DFT results

With r²SCAN+rVV10, we obtain for Cs3ThRu4Si2P2 (P4/nmm) (rich: Cs) a γ_surf for the energetically favoured termination of the easiest face under Cs-richest conditions of 0.10 J/m².